DFT results

MACE-MPA-0 (machine-learned potential) gives tetragonal Re2K3OBr10 (space group I4/mmm, tetragonal) a shear modulus (VRH average) of 5.80 GPa, a VRH Young's modulus of 15.27 GPa, a second-order elastic constant C11 of 21.47 GPa, a second-order elastic constant C12 of 8.97 GPa, a second-order elastic constant C13 of 11.30 GPa and a second-order elastic constant C33 of 19.38 GPa.
RPBE predicts that tetragonal PbSnGe2 (space group P-4m2, tetragonal) has an incompressibility of 36 GPa.
PBEsol gives a 2D sheet of molybdenum(IV) selenide (MoSe2) (uniaxial strain ε_xx = +1%, x ∥ shortest lattice vector) a strain-induced change in total energy of 1.010 meV per atom and an in-plane uniaxial stress (+ tensile, − compressive) of 1.084 N/m.
PBEsol gives rhombohedral MgCaGe2Si2 (space group R3m, rhombohedral) (-4.5% strain applied along the [1-100] axis) an electronic density of states near the Fermi level (within about 0.2 eV) of 0.224 states/eV per atom, a strain-induced change in total energy of 13.45 meV per atom and a stress along the uniaxial loading direction (positive for tension) of -4.416 GPa.
LAK predicts that monoclinic SnSi2Ge3 (space group Cm, monoclinic) (Imm2 configuration) has an atomic volume of 24.6 Å3/atom.
PBEsol gives tetragonal NaAgO (space group P4/mmm, tetragonal) an E_form of -0.74 eV per atom.
vdW-DF-C09 predicts that ZnSnGe2O7 (space group C2) has an E_form of -1.65 eV per atom.
r²SCAN predicts that orthorhombic lithium tetrabromogallate (LiGaBr4) (space group Cmmm, orthorhombic) (remark: doubtful: it includes the strain energy of another functional's geometry) has an E_form of -1.23 eV per atom.
PBE predicts that rhombohedral Ga3Co6Tm2 (space group R-3c, rhombohedral) has an atomic volume of 15.0 Å3/atom.
PBEsol+D3(BJ) predicts that zincblende gallium monophosphide (space group F-43m, cubic) ((001) biaxial strain, ε = -2%) has a calculated band gap of 1.25 eV. In experiments on unstrained GaP (zincblende, F-43m), the band gap is 2.25 eV (300 K).
LDA gives a 2D sheet of W2SeTe3 (+3% in-plane uniaxial strain perpendicular to the shortest lattice vector) a calculated band gap of 1.15 eV.
PBEsol gives monoclinic ZnCd3S4 (space group Pm, monoclinic) ((001) plane strained biaxially by +1%, remaining dimensions unchanged) a conduction-band effective mass of 0.12 m_e.